DFT results

According to hybrid DFT (HSE06), the (11-20) surface of Zr4CN3 (space group P-3m1) (6.4 Å film) has a density of states within about 0.2 eV of the Fermi energy of 0.460 states/eV per atom.
At the rVV10 level, Si_{O} in magnesium orthogermanate (space group Fd-3m) (1 out of 32) shows a total magnetization of the cell of 1.999 μB and a maximum atom-resolved spin moment of 0.530 μB.
At the HSE12s level, the (101) surface of Sc5PtIn4 (space group P4/mmm) (9.6 Å film) shows a computed band gap of 0.0 eV.
At the DFT-PBEsol level, a nanosheet of zinc indium sulfide (remark: doubtful) shows an ionization potential (IP) of 4.3 eV.